Computed values

formula, space group, system, method, remark, result, experiment
tetragonal Hf2Sb, I4/mmm, -, PBEsol, -, mean density of states in a window of roughly ±0.4 eV centred on EF 0.712 states/eV per atom, -
PdCu3N, Pm-3m, "Pb substituting for Pd, 1 in 8", r²SCAN+SOC, -, mean density of states in a window of roughly ±0.4 eV centred on EF 0.191 states/eV per atom, -
monoclinic Au4InSb, P2/c, -, PBEsol, -, mean density of states in a window of roughly ±0.4 eV centred on EF 0.351 states/eV per atom, -
Y2NiGe3, P6/mmm, "neutral Ge-on-Ni antisite, 24-atom cell", r2SCAN, -, mean density of states in a window of roughly ±0.4 eV centred on EF 0.338 states/eV per atom, -
tetragonal FePtPdNi5, P4/mmm, -, r2SCAN, -, mean density of states in a window of roughly ±0.4 eV centred on EF 0.887 states/eV per atom; spin polarisation in the vicinity of the Fermi level -59.69 %; largest atomic spin magnetic moment 3.195 μ_B, -
tetragonal Ca2ZnSn, P4/mmm, -, HSE12s, -, mean density of states in a window of roughly ±0.4 eV centred on EF 0.339 states/eV per atom, -
orthorhombic Sc4AsSb3, Cmmm, -, HSE03, -, mean density of states in a window of roughly ±0.4 eV centred on EF 0.136 states/eV per atom, -
tetragonal YFe2Ga2C, P4/mmm, "lutetium dopant on an yttrium site, 1-in-4 replacement", PBEsol, -, mean density of states in a window of roughly ±0.4 eV centred on EF 0.644 states/eV per atom, -
orthorhombic La2PtPd5, Pbam, "neutral vacancy on the lanthanum sublattice, cell size N_atoms = 32", LDA, -, mean density of states in a window of roughly ±0.4 eV centred on EF 0.660 states/eV per atom, -
NbSn3S7Se, P3m1, -, vdW-DF-cx, -, mean density of states in a window of roughly ±0.4 eV centred on EF 0.195 states/eV per atom, -
tetragonal SrCa2LaRu, P4/mmm, -, r2SCAN, -, mean density of states in a window of roughly ±0.4 eV centred on EF 0.862 states/eV per atom, -
trigonal RuCo, P3m1, "manganese dopant on a cobalt site (site 1 of 5), 6.67% Mn-doped", PBEsol, doubtful, mean density of states in a window of roughly ±0.4 eV centred on EF 1.091 states/eV per atom; spin polarisation in the vicinity of the Fermi level -9.33 %; net spin magnetic moment per cell 14.69 μ_B; largest atomic spin magnetic moment 1.966 μ_B, -
tetragonal PdTeI, P42/mmc, "sulfur dopant on a tellurium site, 1-in-8 replacement", r2SCAN, doubtful, mean density of states in a window of roughly ±0.4 eV centred on EF 0.406 states/eV per atom, -
hexagonal Zr3MnAl3Si2, P-62m, "neutral antisite manganese on the silicon sublattice, cell size N_atoms = 27", r²SCAN+rVV10, -, mean density of states in a window of roughly ±0.4 eV centred on EF 0.621 states/eV per atom, -
BaScO3, Pm-3m, "Sn substituting for Sc, 1 in 8", r²SCAN+SOC, -, mean density of states in a window of roughly ±0.4 eV centred on EF 0.918 states/eV per atom, -
rhombohedral Pd2Sn4Sb, R-3m, "neutral vacancy on the tin sublattice (4-fold site), cell size N_atoms = 28", LAK, -, mean density of states in a window of roughly ±0.4 eV centred on EF 0.421 states/eV per atom, -
rhombohedral RuCo7Si8, R3, "neutral vacancy on the silicon sublattice (site 4 of 4), cell size N_atoms = 32", r2SCAN, -, mean density of states in a window of roughly ±0.4 eV centred on EF 0.344 states/eV per atom; spin polarisation in the vicinity of the Fermi level -27.93 %; net spin magnetic moment per cell 7.893 μ_B; largest atomic spin magnetic moment 0.936 μ_B, -
Ta5Mo3, Pmm2, "W substituting for Mo (next to 2 Mo and 6 Ta), 1 in 12", r²SCAN+SOC, -, mean density of states in a window of roughly ±0.4 eV centred on EF 0.877 states/eV per atom, -
monoclinic Pb3Sn2HgTe6, Pm, "bismuth dopant on a lead site (site 2 of 3), 1-in-6 replacement", PBEsol, -, mean density of states in a window of roughly ±0.4 eV centred on EF 0.249 states/eV per atom, -
Mg2Sc2Au2AgZn, P-4m2, "neutral Ag-on-Au antisite (site 2 of 2), 32-atom cell", PBEsol, -, mean density of states in a window of roughly ±0.4 eV centred on EF 0.528 states/eV per atom, -
cubic Hf3ZrN, Pm-3m, "oxygen dopant on a nitrogen site, 1-in-8 replacement", r2SCAN, -, mean density of states in a window of roughly ±0.4 eV centred on EF 0.794 states/eV per atom, -
Co3Ag3Cu2, R3m, -, r²SCAN+rVV10, -, mean density of states in a window of roughly ±0.4 eV centred on EF 0.568 states/eV per atom; spin polarisation in the vicinity of the Fermi level -53.89 %; largest atomic spin magnetic moment 2.049 μ_B, -
SrGaBi, Pnma, "neutral Bi vacancy, 24-atom cell", r2SCAN, -, mean density of states in a window of roughly ±0.4 eV centred on EF 0.244 states/eV per atom, -
trigonal K3ZrNb2O9, P-3m1, "neutral nitrogen in an interstitial position, cell size N_atoms = 30", PBEsol, "doubtful: the average over energy may be far from the value at the Fermi level itself, and can even change the other way", mean density of states in a window of roughly ±0.4 eV centred on EF 0.107 states/eV per atom, -
rhombohedral BaSrRhGe, R3m, "neutral nitrogen in an interstitial position, cell size N_atoms = 28", r2SCAN, -, mean density of states in a window of roughly ±0.4 eV centred on EF 0.859 states/eV per atom, -
orthorhombic TaNbWSi6, Fmm2, "neutral antisite tungsten on the silicon sublattice (next to 1 Nb, 5 Si, 3 Ta and 1 W), cell size N_atoms = 27", r2SCAN, -, mean density of states in a window of roughly ±0.4 eV centred on EF 0.297 states/eV per atom, -
monoclinic HfMoPt4Si6, Pm, "neutral vacancy on the platinum sublattice (site 1 of 4), cell size N_atoms = 24", LDA, -, mean density of states in a window of roughly ±0.4 eV centred on EF 0.312 states/eV per atom, -
trigonal IrGe4, P3121, "bismuth dopant on an iridium site, 1-in-6 replacement", HISS, -, mean density of states in a window of roughly ±0.4 eV centred on EF 0.227 states/eV per atom, -
hexagonal CrV2WN4, P-6m2, "oxygen dopant on a nitrogen site (next to 3 V and 3 W), 1-in-16 replacement", PBEsol, -, mean density of states in a window of roughly ±0.4 eV centred on EF 0.542 states/eV per atom, -
triclinic SnGe11, P1, -, GFN1-xTB (tight binding), -, mean density of states in a window of roughly ±0.4 eV centred on EF 0.067 states/eV per atom, -
hexagonal Fe3Sn, P63/mmc, -, r2SCAN, -, mean density of states in a window of roughly ±0.4 eV centred on EF 0.516 states/eV per atom; spin polarisation in the vicinity of the Fermi level -25.71 %; largest atomic spin magnetic moment 2.598 μ_B, "ordered moment 2.27 μB (D0_19, for Fe, 77 K)"
tetragonal WPt12Al3, P4/mmm, "mercury dopant on an aluminum site (site 1 of 2), 1-in-6 replacement", r2SCAN, -, mean density of states in a window of roughly ±0.4 eV centred on EF 0.538 states/eV per atom, -